First-principles data

Compound, Space group, Case, Functional, Result
CuO, P42/mmc, +2.4% uniaxial strain along [001], SCAN, N(E) within ~0.2 eV of EF 0.549 states/eV per atom; Fermi velocity averaged over the Fermi surface 3.034 10⁵ m/s
RuIr5, "Cmmm, No. 65", -, PBEsol+SOC, N(E) within ~0.2 eV of EF 0.900 states/eV per atom
Pt3Cd, "Pm-3m, No. 221", +0.8% biaxial strain in the (001) plane, DFT (r2SCAN), N(E) within ~0.2 eV of EF 0.888 states/eV per atom; Fermi velocity averaged over the Fermi surface 4.475 10⁵ m/s; strain energy 1.148 meV/atom; half-trace of the in-plane stress tensor (compression negative) 1.359 GPa
AgAl5, "P-62m, No. 189", -, r2SCAN+SOC, N(E) within ~0.2 eV of EF 0.379 states/eV per atom
TiIrCu, Cmcm, -, HSEsol+SOC, N(E) within ~0.2 eV of EF 0.498 states/eV per atom
TiMoNbIr, "F-43m, No. 216", -, DFT (r2SCAN), N(E) within ~0.2 eV of EF 0.583 states/eV per atom; Fermi velocity averaged over the Fermi surface 2.967 10⁵ m/s; isotropically averaged Drude plasma energy 3.410 eV; ρ × λ (directional average) 18.23 10⁻¹⁶ Ω m²
C49 titanium disilicide, -, +1.5% uniaxial strain along [001], hybrid DFT (HSE06), N(E) within ~0.2 eV of EF 0.202 states/eV per atom; strain energy 2.924 meV/atom; uniaxial normal stress (compression negative) 4.391 GPa
InTlBi2, "I-42d, No. 122", -, DFT (LDA), N(E) within ~0.2 eV of EF 0.136 states/eV per atom
ScHfCu4, P4/mmm, -, hybrid DFT (HSE06), N(E) within ~0.2 eV of EF 0.357 states/eV per atom
SnSTe, "P63mc, No. 186", -, r2SCAN+rVV10, N(E) within ~0.2 eV of EF 0.201 states/eV per atom
CaPtSn, "P4/nmm, No. 129", -, HSE12s, N(E) within ~0.2 eV of EF 0.457 states/eV per atom
HfTiBS, "P63mc, No. 186", -, DFT (r2SCAN), N(E) within ~0.2 eV of EF 0.432 states/eV per atom